DFT (r2SCAN) predicts that a substitutional iron impurity at the copper site (next to 7 Cu, 2 Ni and 3 Zn) in Zn4Cu7Ni (space group #2) (1 in every 14 substituted) has a substitution energy of 0.43 eV.
DFT (r2SCAN) gives Na2Sc2Ti3SnO12 (space group R3) a CBM effective mass of 2.25 mₑ.
optB86b-vdW predicts that a (001) surface slab of SnTaTi (about 7 Å thick, with aluminum in place of the outermost tin) has a density of electronic states g(E) within roughly 0.2 eV on either side of the Fermi level of 1.456 states/eV per atom.
hybrid DFT (HSE06) predicts that a (001) surface slab of PtBa4P (ca. 10 Å thick, in the ordered crystal's own setting) has a density of electronic states g(E) within roughly 0.2 eV on either side of the Fermi level of 0.707 states/eV per atom.